First-principles data

* SiMe3Cl adsorbed on hydroxylated bixbyite In2O3(111), with 3.4 bridging OH per nm², coverage 0.56 per nm², intact: r²SCAN+rVV10 (remark: at best metastable, as a reacted form is lower in r2SCAN+rVV10) adsorption-induced deformation energy of the surface 0.05 eV, adsorbate deformation energy 0.04 eV, interaction energy (E_int) of the distorted fragments, adsorbate and surface -0.77 eV, change in nonlocal dispersion energy on adsorption -0.38 eV
* amorphous In-Ga-Zn-O (In:Ga:Zn = 1:1:2), O atom (bonded to 3 In and 1 Ga; 3.52 Å from the defect) at an O vacancy (charge +2; the missing O was bonded to 3 In and 1 Zn; nearest metals In at 2.1 Å, In at 2.2 Å, Zn at 2.4 Å, In at 2.8 Å and Zn at 3.5 Å): HSE06 on r²SCAN geometries (remark: such values missed their lab check; a learned potential made the glass; includes a lasting rearrangement of the glass) ¹⁷O QCC (C_Q) 1.77 MHz
* W on Se's site in free-standing monolayer WSe2 (2H) under 4% biaxial tension: dielectric-dependent range-separated hybrid r²SCAN equilibrium charge state at midgap 0.00 e, highest stable charge state 1 e, lower limit of the stable charge-state range -1 e
* 4H-SiC, W in an interstitial position, 4H polytype, charge +2, atom: C with 3 Si at 1.85 to 1.93 Å and 1 W at 2.09 Å, 2.1 Å from the defect: PBEsol ΔSCF on r²SCAN geometries (remark: such values missed their lab check) C 1s BE shift referenced to the same crystallographic site in the pristine host 0.98 eV, C 1s core-level shift with respect to the site-averaged pristine bulk value 0.95 eV
* dissociative electron capture by gaseous CHFClBr to give CHClBr⁻ and atomic fluorine: ωB97M-V//ωB97X-D3(BJ) (remark: not checked against measurements) thermodynamic energy threshold E_thr at 0 K 3.11 eV
* aqueous conversion of [Ce(C6H4O2)(H2O)7]⁺ (tricapped trigonal prismatic, doublet, ligand bound by 2 phenolic O) to [Ce(C6H4O2)(H2O)7]⁺ (dodecahedral, doublet, ligand bound by 1 phenolic O), ligand, in any protonation state: catecholate: PBE0-D3(BJ)/SMD//B3LYP-D4 with no outer waters (remark: not checked against measurements) standard Gibbs energy difference (products − reactants) at 25 °C 11.7 kJ/mol
* tetragonal (P42/nmc) ZrO₂:Sb with Sb at a cation-site fraction of 18.8% and compensating V_O at an O-site fraction of 4.69%, stress-free, one quasi-random Zr26Sb6O61 cell: r2SCAN meta-GGA (remark: not checked against measurements; the tetragonal cell is distorted, and is tetragonal only on average) minimum pseudocubic lattice parameter 5.153 angstrom, pseudocubic lattice parameter bpc, with apc ≤ bpc ≤ cpc 5.160 angstrom, longest edge of the pseudocubic cell 5.265 angstrom
* water molecule taken up intact or as two OH groups by an amorphous oxide of indium, gallium and zinc in the atomic ratio 5:1:3, mean over sites beside voids: r2SCAN meta-GGA (remark: a learned potential made the glass; not checked against measurements, and a related check on crystals missed) energy of two hydroxyls relative to the intact molecule -0.87 eV
* aqueous cleavage of the Sb-O bond of Sb(OH)2-OSb(OH)2 (a cluster model of the native oxide of a III-V compound of Sb) by HF with H3O⁺, 3 further explicit waters, etchant at 1 mol/L, its parts already together, associative path: ωB97M-V/SMD//B3LYP-D4 (remark: this method missed its lab check) complexation free energy at 25 °C (reactant complex minus separated reactants) 10.0 kJ/mol, Gibbs free energy of the first intermediate (adduct) relative to the separated reactants at 25 °C -19.1 kJ/mol, Gibbs free energy change from the separated reactants to the second intermediate, an adduct, at 25 °C -14.1 kJ/mol, G(product complex) − G(separated reactants) at 25 °C -18.8 kJ/mol
* gaseous TaCl4(SMe)⁻, doublet, anion of: tetrachloro(methanethiolato)tantalum: ωB97X-D3(BJ) Ta Hirshfeld charge 0.38 e, least positive Hirshfeld partial charge among the chlorine atoms -0.33 e, most positive Cl net atomic charge by Hirshfeld partitioning -0.25 e, Hirshfeld charge on the methanethiolato ligand -0.24 e, Hirshfeld spin density on Ta 0.76, lowest Hirshfeld spin population among the chlorine atoms 0.01
* NH3 adsorbed on bare zinc-blende ZnS(110), coverage 0.82 per nm², intact: r²SCAN+rVV10 shortest adsorbate–surface N–Zn distance 2.07 angstrom, min. d(H···S), H-bond with the adsorbed molecule's N-H as the donor 2.64 angstrom, largest change in d(N–H) from the free to the adsorbed molecule 0.007 angstrom
* non-crystalline SiO₂ carrying 4.1 OH per nm² of surface, surface O atom (bonded to Si; accepting an H bond from N, accepting an H bond from O; 0.1 Å below the adsorbate-free surface's top heavy atom) beside reacted tBuNH2 (turned into C4H12N (with H from the slab, with no bond to the surface)), coverage 0.69 per nm²: r²SCAN+rVV10 (remark: one small patch, and a learned potential made the glass; the surface is metastable, as it has a lower form; other products may be lower) oxygen–silicon bond length 1.58 angstrom, H···A contact length of the accepted hydrogen bond (D = O) 1.40 angstrom, H···A contact length of the accepted hydrogen bond (D = N) 1.51 angstrom
* process HF + Mo(O)₂(OH)(OMo(O)₂(OH)) → Mo(O)₂F(OH) + Mo(O)₂(OH)₂ in the aqueous phase, undissociated molecules at 1 mol/L in pure water, no explicit solvent: ωB97M-V/C-PCM//B3LYP-D4 (remark: checked against only a few measurements) reaction free energy at 25 °C -13.3 kJ/mol
* amorphous In-Ga-Zn-O (In:Ga:Zn = 5:1:6), In atom (neighbours O at 2.08, 2.13, 2.18, 2.26, 2.28 and 2.44 Å; nearest metal In at 3.17 Å; 1.74 Å from the defect) at an O vacancy (charge +2; the missing O was bonded to 4 In; nearest metals In at 1.7 Å, In at 2.1 Å, In at 2.3 Å, In at 2.5 Å and Zn at 3.2 Å): HSE06 on r²SCAN geometries (remark: such values missed their lab check, which had only other elements; a learned potential made the glass; includes a lasting rearrangement of the glass; the sign means little, as η is near 1) ¹¹⁵In quadrupole coupling C_Q (eQV_zz/h) -262 MHz, EFG asymmetry parameter η 0.95
* zinc-blende AlSb, Ge atom occupying a Sb lattice site, charge -1, no free-carrier scattering, 1e20 defects/cm³: HSE06 (partly with r²SCAN force constants) + T-matrix and Boltzmann transport (remark: the same calculation in r2SCAN missed its lab check on dopants that give free carriers; the defect's scattering is probably a little low) lattice thermal conductivity κL at 300 K for a boundary mean free path of 20 nm 5.68 W m-1 K-1, lattice thermal conductivity κL at 300 K for a boundary mean free path of 100 nm 14.4 W m-1 K-1, lattice thermal conductivity κL at 300 K for a boundary mean free path of 1000 nm 29.8 W m-1 K-1
* 4.5×10²⁰ cm⁻³ Bi-doped SiC (polytype 3C, F-43m, Si-site dopant fraction 0.926%), periodic array of neutral dopants, at the undoped r2SCAN lattice: r2SCAN meta-GGA (remark: the same calculation in HSE06 missed its lab check) Δm*_opt/m*_opt due to SOC (rigid-band undoped host, same electron count) 0.0 %
* gas-phase dissociation GaCl3(thf)⁺ → GaCl2(thf)⁺ + Cl, thf: tetrahydrofuran: ωB97M-V//ωB97X-D3(BJ) (remark: not checked against measurements) dissociation energy at 0 K 0.79 eV
* hexagonal Os in P6₃/mmc, no. 194, free-standing [101̄0] NW (diameter 1.16 nm), 36 atoms per repeat: r2SCAN meta-GGA (remark: magnetic here, unlike the bulk, perhaps spuriously) average change in bond distances from the unrelaxed bulk cut to the optimized geometry -1.6 %, maximum transverse internuclear separation d_max in the wire 10.6 angstrom
* pair of neutral Cu and Hf atoms in vacuum, lowest electronic state found, relative to the separate atoms: scalar-relativistic ωB97M-V (remark: not checked against measurements) pair potential V(r) at r = 0.35 Å 7437.5 eV, pair potential V(r) at r = 0.4 Å 4998.3 eV, pair potential V(r) at r = 0.45 Å 3477.4 eV, pair potential V(r) at r = 0.5 Å 2487.6 eV, pair potential V(r) at r = 0.6 Å 1331.0 eV, pair potential V(r) at r = 0.7 Å 721.4 eV
* gas-phase dissociation CoCl2(PMe3) → CoCl(PMe3) + Cl: PBE0-D3(BJ)//ωB97X-D3(BJ) (remark: not checked against measurements) bond dissociation energy at 0 K 3.65 eV
* gas-phase dissociative electron attachment e⁻ + GaBr3(NHMe2) → GaBr2(NHMe2)⁻ + Br: r²SCAN-D4//ωB97X-D3(BJ) (remark: not checked against measurements) thermodynamic energy threshold E_thr at 0 K 1.56 eV
* a 5-atom Ir cluster on bare wurtzite ZnO(10-10), lowest flat-lying form: r²SCAN+rVV10 (remark: the flat form isn't level) minimum Ir-Ir interatomic distance in the cluster 2.34 angstrom, shortest adsorbate–O(surface) distance 2.07 angstrom, cluster charge by Bader (QTAIM) partitioning 0.13 e, net spin magnetization of the cluster by Hirshfeld partitioning 3.0 μB, adhesion energy from a single-point free-cluster reference at the supported geometry (positive if bound) 7.65 eV
* hydroxylated rutile SnO₂(110) with 4.7 terminal and 4.7 bridging OH groups per nm², reaction O-H* + SnCl4 → O-SnCl3* + HCl (first ligand exchange), 1.29 nm² cell: HSE06-D3(BJ)//r²SCAN+rVV10 (remark: not checked against measurements; sensitive to the slab's thickness) energy of adsorption before reaction, with negative values for bound states -1.13 eV, E(separated products) − E(separated reactants) 0.06 eV, reaction energy from separated reactants to separated products, best site found -0.15 eV, energy change from separated reactants to products still adsorbed on the surface -0.45 eV, energy needed to release the adsorbed product into the gas phase 0.51 eV
* low-density a-InGaZnO₄ model with ρ = 4.75 g·cm⁻³, Zn atom (bonded to 3 O; to 4 O without the defect; 2.45 Å from the defect) at an O vacancy holding two H (charge +2; as one H on metal and a hydroxyl; the missing O was bonded to 1 Ga and 2 Zn; nearest metals Ga at 1.8 Å, Zn at 2.5 Å, Zn at 2.8 Å, In at 3.1 Å and Ga at 3.7 Å): LAK on r²SCAN geometries (remark: such values missed their lab check; a learned potential made the glass) C_Q (e²qQ/h) of ⁶⁷Zn 52.2 MHz
* single Ni dopant replacing a host atom 4.0 Å under the Rh(110) surface: RPBE on rescaled rev-vdW-DF2 geometries (remark: the same calculation in rev-vdW-DF2 missed its lab check on pure metals) substitutional defect formation energy E_f (μ_Ni from ferromagnetic bulk Ni, μ_Rh from bulk Rh) 0.13 eV, impurity segregation energy, E(this site) − E(same site type 5.2 Å deep) 0.01 eV
* amorphous In-Ga-Zn-O (In:Ga:Zn = 2:1:1), Ga atom (bonded to 5 O; 3.30 Å from the defect) at an O vacancy (charge 0; the missing O was bonded to 3 In; nearest metals In at 1.7 Å, In at 1.9 Å, In at 2.3 Å, In at 3.1 Å and Ga at 3.3 Å): r2SCAN meta-GGA (remark: such values missed their lab check; a learned potential made the glass) gallium-71 quadrupolar coupling C_Q 15.1 MHz, EFG asymmetry parameter η 0.51
* scission of CH₃C(CH₂)OH* into CH₃C(CH)OH* and H* on Si-terminated MnP-type RhSi(011) (cell axes ordered b < a < c): rev-vdW-DF2 transition-state C–H bond length for the bond being broken 1.52 angstrom, magnitude of the imaginary vibrational wavenumber at the saddle point, slab kept rigid 666 cm^-1, net charge on the adsorbate at the saddle point (Bader partitioning) -0.47 e, ZPE difference between transition state and initial state -0.16 eV
* a bilayer of H-WSTe (Te-W-S from the bottom) on WSe2 midway between AbA BaB and AbA CbC stacking, sites lettered from the bottom, anions in capitals, strained to a common lattice: DFT-LDA (remark: not checked against measurements) energy relative to AbA BaB stacking 43.47 meV per unit cell, perpendicular distance between facing atomic planes of neighbouring layers 3.461 angstrom, electrostatic potential step Δφ across the slab (vacuum above minus below) -1254.4 mV
* gas-phase dissociative electron attachment e⁻ + Al(iPr)Cl2 → Al(iPr)Cl + Cl⁻: CCSD(T)//ωB97X-D3(BJ) (remark: not checked against measurements) thermodynamic energy threshold E_thr at 0 K 1.56 eV
* reaction Ir(C2H4)2(Cp)* → Ir(cyclo[CCHCHCHCH])(C2H4)2* + H* on Ir(211): harmonic transition-state theory on optB88-vdW//rev-vdW-DF2 (remark: the same calculation in rev-vdW-DF2 missed its lab check on barriers; it probably has a faster way to split; no saddle was found on the path) log₁₀ of the forward rate constant kf (s⁻¹) at 200 °C 8.3, log₁₀ of the forward rate constant kf (s⁻¹) at 300 °C 9.3, log₁₀ of the forward rate constant kf (s⁻¹) at 400 °C 10.0, log10 of the backward rate constant in site⁻¹ s⁻¹ at 300 °C and unit coverages -9.8, log10 of the reaction probability per incident gas molecule at 300 °C 0.0
* scandium at the Σ7 (213̄0)[0001] symmetric tilt grain boundary in hcp ruthenium, one solute atom per 0.61 nm²: DFT (PBEsol) (remark: the same calculation in r2SCAN missed its lab check) segregation energy at the most stable site, relative to a substitutional site in bulk Ru (negative = favorable segregation) -2.11 eV
* gas-phase reaction V(O)Et3 → V(O)Et2 + Et: a collision-limit estimate on ωB97M-V//PBE0-D3(BJ) (remark: not checked against measurements) upper bound on log10(k∞/s⁻¹) at 200 °C -1.9, upper bound on log10(k∞/s⁻¹) at 300 °C 1.7, upper bound on log10(k∞/s⁻¹) at 400 °C 4.2